GGA-PBEsol run on BiFeO3 (bismuth ferrite) (space group R3c), (11-20)-oriented surface, 8.2-Å-thick slab (remark: not the ground state) finished: mean NN distance = 1.959 angstrom, film thickness (nucleus to nucleus) = 7.419 angstrom, minimum distance between any two atoms = 1.792 angstrom
GGA-PBEsol run on ordered Mg0.75Zn0.25Se (11-20) (space group R-3m), 7.6-Å-thick slab finished: mean NN distance = 2.513 angstrom, film thickness (nucleus to nucleus) = 6.434 angstrom, minimum distance between any two atoms = 2.386 angstrom
GGA-PBEsol run on SnCSi6 (11-20) (space group R3m), 11.2-Å-thick slab finished: mean NN distance = 2.127 angstrom, film thickness (nucleus to nucleus) = 9.502 angstrom, minimum distance between any two atoms = 1.907 angstrom
GGA-PBEsol run on W2Mo (0 0 1) (space group I4/mmm), 18.9-Å-thick slab finished: mean NN distance = 2.686 angstrom, film thickness (nucleus to nucleus) = 16.97 angstrom, minimum distance between any two atoms = 2.616 angstrom
GGA-PBEsol run on FeSi-type RuSi (space group P213), (001) surface, 4.7 Å film finished: mean NN distance = 2.378 angstrom, film thickness (nucleus to nucleus) = 3.007 angstrom, minimum distance between any two atoms = 2.375 angstrom
GGA-PBEsol run on ScGaZnO4 (11-20) (space group R3m), 4.9-Å-thick slab finished: mean NN distance = 1.908 angstrom, film thickness (nucleus to nucleus) = 3.463 angstrom, minimum distance between any two atoms = 1.842 angstrom
GGA-PBEsol run on GaPO4 (space group I-4), (100) surface, 9.9 Å film finished: mean NN distance = 1.588 angstrom, film thickness (nucleus to nucleus) = 9.188 angstrom, minimum distance between any two atoms = 1.461 angstrom
GGA-PBE run on pyrite-type MgTe2 (space group Pa-3), (111) surface, 12.3 Å film finished: mean NN distance = 2.827 angstrom, film thickness (nucleus to nucleus) = 11.76 angstrom, minimum distance between any two atoms = 2.742 angstrom